First-principles data

VCaF5 (#71) was studied in PBEsol+DMFT (remark: not the ground state), where its largest lasting moment of a d shell in the paramagnet equals 1.960 μB and its largest instantaneous moment of a d shell equals 2.079 μB.
Within PBEsol+DMFT, MnO (#8) (at p = 8 GPa) is found to have a largest lasting moment of a d shell in the paramagnet of 4.781 μB and a largest instantaneous moment of a d shell of 4.803 μB.
Within PBEsol+DMFT, VTiO4 (#109) is found to have a largest lasting moment of a d shell in the paramagnet of 0.783 μB, a largest instantaneous moment of a d shell of 1.571 μB and a mass enhancement of the quasiparticles of 2.348.
AlMn (#123) was studied in PBEsol+DMFT, where its largest lasting moment of a d shell in the paramagnet equals 2.279 μB and its largest instantaneous moment of a d shell equals 2.769 μB.
Cu5NiPt4 (#123) (under biaxial strain of +1% in the (001) plane) was studied in PBEsol+DMFT, where its largest lasting moment of a d shell in the paramagnet equals 0.466 μB, its largest instantaneous moment of a d shell equals 1.007 μB and its mass enhancement of the quasiparticles equals 1.212.
ScTi2AlO6 (R3) was studied in PBEsol+DMFT, where its largest lasting moment of a d shell in the paramagnet equals 0.886 μB and its largest instantaneous moment of a d shell equals 1.333 μB.
YCo2As2 (I4/mmm) was studied in PBEsol+DMFT, where its largest lasting moment of a d shell in the paramagnet equals 0.423 μB, its largest instantaneous moment of a d shell equals 1.398 μB and its mass enhancement of the quasiparticles equals 1.790.
Within PBEsol+DMFT, Ag2Mn2AsS6 (#12) (ordered C2/m structure with 56% unlike-atom pairs) (remark: doubtful: the cells may differ in a second way, such as a distortion that only some of them made, so their differences needn't come from the stated change) is found to have a largest lasting moment of a d shell in the paramagnet of 2.988 μB and a largest instantaneous moment of a d shell of 3.265 μB.
Within PBEsol+DMFT, spinel Ni3Se4 (under biaxial strain of +1.5% in the (001) plane) is found to have a largest lasting moment of a d shell in the paramagnet of 0.130 μB, a largest instantaneous moment of a d shell of 1.095 μB and a mass enhancement of the quasiparticles of 1.306.
Within PBEsol+DMFT, GaCrB2O6 (#148) (uniaxial strain ∥ [0001]: +2.25%, transverse dimensions constant) is found to have a largest lasting moment of a d shell in the paramagnet of 2.971 μB and a largest instantaneous moment of a d shell of 3.098 μB.
Within PBEsol+DMFT, AuRhS2 (P63/mmc) is found to have a largest lasting moment of a d shell in the paramagnet of 0.000 μB and a largest instantaneous moment of a d shell of 1.160 μB.
Within PBEsol+DMFT, CrAl3 (I4/mmm) is found to have a largest lasting moment of a d shell in the paramagnet of 1.687 μB and a largest instantaneous moment of a d shell of 2.501 μB.
Within PBEsol+DMFT, Cu2VZrSi4 (#99) is found to have a largest lasting moment of a d shell in the paramagnet of 0.144 μB, a largest instantaneous moment of a d shell of 1.837 μB and a mass enhancement of the quasiparticles of 1.111.
Within PBEsol+DMFT, WCrB8 (#31) (at p = 8 GPa) is found to have a largest lasting moment of a d shell in the paramagnet of 0.109 μB, a largest instantaneous moment of a d shell of 1.782 μB and a mass enhancement of the quasiparticles of 1.065.
Pt3RuY2Si4 (#115) was studied in PBEsol+DMFT, where its largest lasting moment of a d shell in the paramagnet equals 0.033 μB, its largest instantaneous moment of a d shell equals 1.428 μB and its mass enhancement of the quasiparticles equals 1.020.
Within PBEsol+DMFT, Co7Mo3W2Nb (#160) is found to have a largest lasting moment of a d shell in the paramagnet of 0.498 μB, a largest instantaneous moment of a d shell of 1.790 μB and a mass enhancement of the quasiparticles of 1.401.